DFT results

crystal; symmetry; system; method; remark; result
half-Heusler ZrPdGe; F-43m, No. 216; (110) facet, 8.6 Å slab; HISS; -; computed smallest direct gap 0.505 eV
Sc4NS; C2/m; C substituting for S, 1 in 6; DFT-LDA; doubtful: it includes the strain energy of another functional's geometry; substitution energy 2.79 eV